Relaxed structures from a DFT study of the gas-phase ligand exchange RuHF4 + SiH4 → RuH2F3 + SiH3F

They can include metastable forms and fragments. Learned potentials proposed many of the starting structures.

The products' complex (4 F, 5 H, 1 Ru and 1 Si atoms, quartet), relaxed in ωB97X-D3(BJ):
11
pbc="F F F"
Ru 1.397 0.177 -0.581
F 0.294 -1.237 -1.056
F 2.794 -0.38 -1.592
F -0.535 0.771 0.678
F 2.259 1.663 0.056
H 0.558 1.146 -1.644
Si -1.855 -0.218 0.78
H -1.389 -1.508 1.317
H -2.434 -0.314 -0.572
H -2.755 0.483 1.72
H 1.666 -0.581 0.894

The products' complex (4 F, 5 H, 1 Ru and 1 Si atoms, quartet), relaxed in ωB97X-V:
11
pbc="F F F"
Ru 1.314 0.191 -0.632
F 0.274 -1.302 -1.001
F 2.674 -0.318 -1.718
F -0.409 0.696 0.658
F 2.138 1.739 -0.109
H 0.352 1.073 -1.652
Si -1.768 -0.241 0.86
H -1.321 -1.532 1.411
H -2.42 -0.341 -0.458
H -2.57 0.536 1.827
H 1.736 -0.5 0.813
